PBEsol on r²SCAN geometries predicts that Zn at an Ta site in a-Ta50Si20N30 (mean over sites) (remark: not checked against measurements; a learned potential made the glass; sites were chosen for an easy hop of the host's atom) has an energy gained on bringing a Ta vacancy from far away to a neighbouring site of 0.08 eV. r²SCAN predicts that Li at an Ta site in a-Ta39Al14N47 (mean over sites) (remark: not checked against measurements; a learned potential made the glass; sites were chosen for an easy hop of the host's atom) has an energy gained on bringing a Ta vacancy from far away to a neighbouring site of -0.59 eV, an energy barrier for hopping into an adjacent Ta vacancy of 0.28 eV and a relative activation energy for vacancy hopping vs Ta (barrier difference less binding) of -0.83 eV. PBEsol on r²SCAN geometries gives Zn on Ta's site in amorphous Ru37Ta37N26 (mean over sites) (remark: not checked against measurements; a learned potential made the glass; only 2 sites gave a value; sites were chosen for an easy hop of the host's atom) an energy gained on bringing a Ta vacancy from far away to a neighbouring site of -0.33 eV. PBEsol on r²SCAN geometries gives Au on Ta's site in amorphous Ta4N (mean over sites) (remark: not checked against measurements; a learned potential made the glass; some hops differ from the host atom's; only 2 sites gave a value; sites were chosen for an easy hop of the host's atom) an energy gained on bringing a Ta vacancy from far away to a neighbouring site of -0.02 eV and a relative activation energy for vacancy hopping vs Ta (barrier difference less binding) of 0.32 eV. RPBE on r²SCAN geometries gives Sn on Ta's site in amorphous TaB2 (mean over sites) (remark: not checked against measurements; a learned potential made the glass; only 2 sites gave a value; sites were chosen for an easy hop of the host's atom) an energy gained on bringing a Ta vacancy from far away to a neighbouring site of 0.68 eV. RPBE on r²SCAN geometries gives B at an Ta site in a-Ta50Si20N30 (mean over sites) (remark: not checked against measurements; a learned potential made the glass; some hops differ from the host atom's; only 1 site gave a value; sites were chosen for an easy hop of the host's atom) an energy gained on bringing a Ta vacancy from far away to a neighbouring site of 0.23 eV and a relative activation energy for vacancy hopping vs Ta (barrier difference less binding) of -1.10 eV. RPBE on r²SCAN geometries gives V at an Ta site in a-Ta50Si20N30 (mean over sites) (remark: not checked against measurements; a learned potential made the glass; sites were chosen for an easy hop of the host's atom) an energy gained on bringing a Ta vacancy from far away to a neighbouring site of -0.17 eV, an energy barrier for hopping into an adjacent Ta vacancy of 1.25 eV and a relative activation energy for vacancy hopping vs Ta (barrier difference less binding) of -0.40 eV. r²SCAN predicts that Hf at an Ta site in a-Ta75Si25 (mean over sites) (remark: not checked against measurements; a learned potential made the glass; only 2 sites gave a value; sites were chosen for an easy hop of the host's atom) has an energy gained on bringing a Ta vacancy from far away to a neighbouring site of 0.28 eV, an energy barrier for hopping into an adjacent Ta vacancy of 0.41 eV and a relative activation energy for vacancy hopping vs Ta (barrier difference less binding) of -0.59 eV.